Calculated properties

formula & space group & system & functional & remark & result \\
\hline
BiSbSeTe2 & Pm, monoclinic & - & PET-OMAD-S+D3(BJ) (machine-learned potential) & - & formation energy per atom -0.21 eV per atom \\
CaPt3O4 & Pm-3n & - & PBE+rVV10L & - & N(E) within ~0.4 eV of E_F 0.213 states/eV per atom \\
CdSe (cadmium selenide) & Fm-3m, cubic & (001) face, 17.2 Å thick film & PBE & doubtful & N(E) within ~0.2 eV of E_F 0.188 states/eV per atom \\
GeO2 & C2/m & (001) surface, 12.8 Å film & r²SCAN+D3(BJ) & - & EA 5.64 eV \\
ordered MoTe0.5S1.5 & Cm, monoclinic & nanosheet, 1 ML & PBE+D3(BJ) & doubtful & EA 3.54 eV \\
Hf2Ti2CN3 & R3m, rhombohedral & Hf-site Zr (ZrHf) (next to 6 N), 25% Zr doping & PBEsol & - & N(E) within ~0.4 eV of E_F 0.333 states/eV per atom \\
LaYO3 & P21/m & neutral O vacancy (next to 3 La and 1 Y), 30-atom cell & PBE & - & theoretical widest band gap in the vicinity of the Fermi level 3.084 eV; theoretical gap between the highest occupied and lowest unoccupied levels 0.685 eV \\
rock-salt InN & Fm-3m & - & PBE & doubtful & N(E) within ~0.4 eV of E_F 0.051 states/eV per atom \\
CaNi2Si2(100) & I4/mmm, tetragonal & 5.9 Å thick film & MACE-MPA-0 (machine-learned potential) & - & specific surface energy 1.27 J m-2 \\
PtPdTe4(001) & P2_1/c, monoclinic & 6.6 Å thick film & PBE & - & E_vac − E_VBM 4.34 eV \\
In3Al2As2Sb3 & Imm2 & neutral Sb-on-In antisite (site 2 of 3), 30-atom cell & PBE & doubtful & theoretical gap between the highest occupied and lowest unoccupied levels 0.064 eV \\
ordered Mg0.5Zn0.5Se & P3m1, trigonal & - & PBE+D4 & - & direction-averaged hole mass m_h (harmonic mean) 0.337 m₀ \\
TaRu2Al & P4/mmm & (110) surface, 6.6 Å film & LDA & - & N(E) within ~0.2 eV of E_F 0.788 states/eV per atom \\
Cu3Ga & P63/mmc & (0001) surface, 4.3 Å film & PBE & - & theoretical VBM–CBM gap 0.00 eV \\
ordered InP0.5Sb0.5(11-20) & P3m1, trigonal & 4.4 Å thick film & HSE06 & - & E_vac − E_VBM 5.65 eV \\
BiSb3Se6 & Cm, monoclinic & nanosheet, 2 layers thick & PBEsol+D3(BJ) & doubtful & EA 4.86 eV \\
PdSeO3 & - & neutral Se vacancy in a sheet, 20-atom cell & HSE06 & - & theoretical gap between the highest occupied and lowest unoccupied levels 2.205 eV; net spin magnetic moment per cell 2 Bohr magnetons; max. atomic spin moment m_s 0.594 Bohr magnetons \\
Hf6C5 & C2/m & - & PBE & - & formation energy per atom -0.95 eV per atom \\
MgSn2PbO4 & I4mm, tetragonal & - & PBE+D3(BJ) & - & ε_s 14.3 \\
GeSiO4 & C2221 & (110) surface, 10.2 Å film & PW91 & doubtful: it includes the strain energy of another functional's geometry & specific surface energy 1.01 J m-2 \\
rock-salt ScSb & Fm-3m & (001) surface, 14.7 Å film & PBEsol & - & N(E) within ~0.2 eV of E_F 0.184 states/eV per atom \\
In6Ga2PAs7 & Pm & Mg substituting for Ga (next to 3 As and 1 P), 1 in 4 & PBEsol & - & theoretical gap between the highest occupied and lowest unoccupied levels 0.000 eV \\
NiCuZn2(110) & P4/mmm, tetragonal & 7.7 Å thick film & PBEsol & - & theoretical VBM–CBM gap 0.00 eV \\
TiMoAl6 & C2/m, monoclinic & - & PBE & - & smallest interatomic separation 2.693 Å \\